Calculated properties

r2SCAN run on Pb2ScF7 (space group Immm) finished: formation energy per atom = -3.16 eV atom⁻¹
r2SCAN run on YPdSn (space group P-6m2, hexagonal) finished: formation energy per atom = -0.95 eV atom⁻¹
r²SCAN+rVV10 run on CsLiBrCl (space group P4/nmm, tetragonal) finished: formation energy per atom = -2.07 eV atom⁻¹
PBEsol run on CsKLiGaF₆ (space group F-43m, cubic) finished: formation energy per atom = -2.82 eV atom⁻¹
r²SCAN+rVV10 run on Cs3Cd2I2Br5 (space group I4/mmm) finished: formation energy per atom = -1.51 eV atom⁻¹
r2SCAN run on thallium perrhenate (TlReO₄) (space group Pnma, orthorhombic) finished: formation energy per atom = -1.64 eV atom⁻¹
r²SCAN+rVV10 run on Ca4C3H4 (space group C2/m) finished: formation energy per atom = -0.47 eV atom⁻¹
r2SCAN run on hafnium oxydifluoride (HfOF₂) (space group P3₁21, trigonal) finished: formation energy per atom = -3.92 eV atom⁻¹